DFT results

Na2CuF4 (P21/c), +1% uniaxial strain along [010] | GGA-PBE (remark: doubtful) | electron band mass: 5.03 m0
ordered Mg0.6Zn0.4O (R-3m, No. 166), -4.5% biaxial strain in the (0001) plane, other dimensions held | DFT-LDA | electron band mass: 0.34 m0
gamma-CuBr (F-43m), +2% biaxial strain in the (111) plane, other dimensions held | r²SCAN | electron band mass: 0.19 m0; vs measured: unstrained CuBr (F-43m): electron mass 0.28 m_e (from exciton shifts and reduced mass 0.23, exciton band shift ratio)
InAlGa2S6 (Cm, No. 8), +1.5% uniaxial strain along [010], other dimensions held | GGA-PBEsol | electron band mass: 0.17 m0
aluminum niobate (Imm2, No. 44), +3% biaxial strain in the (001) plane | DFT-LDA (remark: doubtful) | electron band mass: 2.46 m0
spinel MgRh2O4 (Fd-3m), -1% uniaxial strain along [001] | GGA-PBEsol (remark: doubtful) | electron band mass: 0.57 m0
Ge4SSeTe2 (Pm, No. 6) | DFT-LDA (remark: doubtful: the gap is so narrow that the bands may be inverted) | electron band mass: 0.31 m0
NaGe3P3 (Pmc2_1, No. 26) | PBE+D3 | electron band mass: 0.40 m0